| formula | symmetry | system | method | remark | result | lab value |
|---|---|---|---|---|---|---|
| Cs6CdGeSb4(10-1) slab | P21/m, #11 | - | r²SCAN | - | surface energy 0.13 J/m2 | - |
| Lu$_2$Y | P6/mmm | - | r²SCAN | - | net moment 0.00 μB/atom | - |
| NiGeTe | Pbca | - | r²SCAN | - | volume 18.8 Å³/atom | - |
| LuYInSbO$_7$ | Imma | - | r²SCAN | - | energy of formation -2.74 eV/atom | - |
| AcNpO4 | R-3m | - | r2SCAN+U | the magnetic order is undecided | net moment 0.33 μB/atom | - |
| fcc cadmium | - | - | r²SCAN | - | energy of formation 0.02 eV/atom | Cd (α): formation enthalpy -0.14 kcal/mol |
| CaRh2O4 | P4122 | - | r²SCAN | - | energy of formation -1.60 eV/atom | - |
| HoScPd | Pnma | (101) slab | r²SCAN | - | surface energy 1.34 J/m2 | - |
| BaFe$_2$Ge$_2$ | I4/mmm | - | r²SCAN | - | density 6.04 g/cm³; energy above competing phases 149 meV/atom; cohesive energy 4.06 eV/atom; states at Fermi level 0.16 per eV per atom | - |
| ordered Sb$_2$Te$_{0.5}$S$_{2.5}$ | Pmn2$_1$ | - | DD-r2SCANH with spin-orbit coupling | - | excess of the least direct gap over the band gap by DD-r2SCANH 0.10 eV | - |
| Mn$_3$Fe | Pmmm | (013) slab | r²SCAN | - | surface energy 1.92 J/m2 | - |
| Ba4PbBi2 | I-42d | - | r²SCAN | - | density 6.33 g/cm³; energy above competing phases 82 meV/atom; cohesive energy 3.20 eV/atom; states at Fermi level 0.22 per eV per atom | - |